First-principles data

When the (110) facet of BeZnO2 in I-42d (t_film = 9.1 Å) is calculated with PBE, the surface energy per unit area is 1.02 J/m^2.
When a sheet of BiSbTe3 in R3m (3 layers) is calculated with vdW-DF (remark: doubtful), the electron affinity (EA) is 4.34 eV.